DFT results

A Zn atom (neighbours O at 1.91, 1.96, 2.00 and 2.08 Å; nearest metal Zn at 2.89 Å; 2.42 Å from the defect) at an O vacancy (charge +2; the missing O was bonded to 1 In, 1 Ga and 2 Zn; nearest metals In at 2.4 Å, Zn at 2.4 Å, Ga at 2.6 Å, Zn at 3.0 Å and Zn at 3.2 Å) in amorphous InGaZnO4 (cooled at 270 K/ps) was studied in r2SCAN ΔSCF (remark: not checked against measurements; a learned potential made the glass; without the cell's charged background, about 0.2 eV higher per unit of positive charge), where its Zn 2p binding energy relative to the average for zinc in the defect-free film equals 0.28 eV. A Zn atom (neighbours O at 1.93, 1.95 and 1.98 Å; H at 1.64 Å; nearest metal In at 2.82 Å; 1.64 Å from the defect) at interstitial H (charge -1; as H on metal; nearest metals Zn at 1.6 Å, In at 2.0 Å, Zn at 2.8 Å, Zn at 3.5 Å and Zn at 3.6 Å) in amorphous In-Ga-Zn-O (In:Ga:Zn = 2:1:2) was studied in LAK ΔSCF on r2SCAN geometries (remark: not checked against measurements; a learned potential made the glass; usually not the lowest form at this charge; without the cell's charged background, about 0.2 eV higher per unit of positive charge), where its Zn 2p binding energy relative to the average for zinc in the defect-free film equals -0.44 eV. Within r2SCAN ΔSCF, a Zn atom (neighbours O at 1.93, 1.98 and 2.00 Å; H at 1.69 Å; nearest metal Zn at 2.83 Å; 1.69 Å from the defect) at an O vacancy holding one H (charge +1; as H on metal; the missing O was bonded to 1 In and 3 Zn; nearest metals Zn at 1.9 Å, Zn at 2.0 Å, In at 2.3 Å, Zn at 2.4 Å and Zn at 3.1 Å) in amorphous In-Zn oxide (In:Zn = 1:3) (remark: not checked against measurements; a learned potential made the glass; without the cell's charged background, about 0.2 eV higher per unit of positive charge) is found to have a Zn 2p binding energy relative to the average for zinc in the defect-free film of 0.60 eV. Within HSE06 ΔSCF on r2SCAN geometries, a Zn atom (with a share of the trapped electrons; neighbours O at 1.97, 2.05 and 2.07 Å; nearest metal Zn at 2.50 Å; 1.58 Å from the defect) at an O vacancy holding one H (charge -1; as H on metal; the missing O was bonded to 4 Zn; nearest metals Zn at 1.1 Å, Zn at 1.6 Å, Zn at 2.2 Å, Zn at 3.2 Å and Zn at 3.3 Å) in amorphous In-Ga-Zn-O (In:Ga:Zn = 1:1:4) (remark: not checked against measurements; a learned potential made the glass; metals trap two of the electrons, and in HSE06 such forms are almost never as stable as charge +1; includes a lasting rearrangement of the glass; without the cell's charged background, about 0.2 eV higher per unit of positive charge) is found to have a Zn 2p binding energy relative to the average for zinc in the defect-free film of 0.03 eV. A Zn atom (neighbours O at 2.01, 2.09, 2.11, 2.16, 2.19 and 2.22 Å; nearest metal In at 2.99 Å) in amorphous In-Ga-Zn-O (In:Ga:Zn = 2:1:1) (quenched, defect-free, sample ID 2) was studied in HSE06 ΔSCF on r2SCAN geometries (remark: not checked against measurements; a learned potential made the glass), where its Zn 2p binding energy relative to the average for zinc in the defect-free film equals -0.29 eV. A metal with a share of the trapped electrons at an O vacancy (charge 0) in Ga-Zn-O in the amorphous phase (Ga:Zn at. ratio 1:1) was studied in r2SCAN ΔSCF (remark: not checked against measurements; a learned potential made the glass), where its Zn 2p binding energy minus its mean over Zn atoms in the defect-free film, highest of 5 sites where the atom in question is Zn equals 0.40 eV and its site-to-site variation (1σ) in the Zn 2p core-level shift across the 5 sites where the atom in question is Zn equals 0.25 eV. A Zn atom (neighbours O at 2.00, 2.01 and 2.02 Å; H at 1.66 Å; nearest metal Ga at 3.06 Å; 1.66 Å from the defect) at an O vacancy holding one H (charge +1; as H on metal; the missing O was bonded to 3 In and 1 Zn; nearest metals Zn at 1.8 Å, In at 2.1 Å, In at 2.5 Å, In at 2.6 Å and Zn at 3.6 Å) in amorphous In-Ga-Zn-O (In:Ga:Zn = 3:1:2) was studied in LAK ΔSCF on r2SCAN geometries (remark: not checked against measurements; a learned potential made the glass; without the cell's charged background, about 0.2 eV higher per unit of positive charge), where its Zn 2p binding energy relative to the average for zinc in the defect-free film equals 0.17 eV. A random atom in In-Zn-O in the amorphous phase (In:Zn at. ratio 5:1) (pristine) was studied in r2SCAN ΔSCF (remark: not checked against measurements; a learned potential made the glass), where its Zn 2p core-level binding energy shift relative to the Zn average in the defect-free film (minimum over 4 sites) equals -0.31 eV, its highest Zn 2p core-level shift among 4 sites, relative to the mean Zn 2p binding energy of the defect-free film equals 0.20 eV and its 1σ spread of the Zn 2p core-level binding-energy shift over 4 sites equals 0.23 eV. A Zn atom (neighbours O at 1.85, 1.90 and 1.95 Å; nearest metal Zn at 3.03 Å; 2.69 Å from the defect) at an O vacancy (charge +2; the missing O was bonded to 2 In, 1 Ga and 1 Zn; nearest metals Ga at 2.1 Å, In at 2.4 Å, In at 2.5 Å, Zn at 2.7 Å and In at 3.0 Å) in amorphous In-Ga-Zn-O (In:Ga:Zn = 4:2:3) was studied in r2SCAN ΔSCF (remark: not checked against measurements; a learned potential made the glass; without the cell's charged background, about 0.2 eV higher per unit of positive charge), where its Zn 2p binding energy relative to the average for zinc in the defect-free film equals 0.49 eV.